Simulation summary

When Cr on Ge's site in rutile GeO2 (P42/mnm) (charge +1, spin 1/2, about D2h symmetry, nucleus: Ge with 6 O at 1.87 to 1.96 Å, 3.46 Å from the atom with the most spin, mean of 4 alike) is calculated with PBEsol on HSE06 geometries (remark: the sign means little, as η is near 1), the ⁷³Ge quadrupolar coupling constant is -17.9 MHz.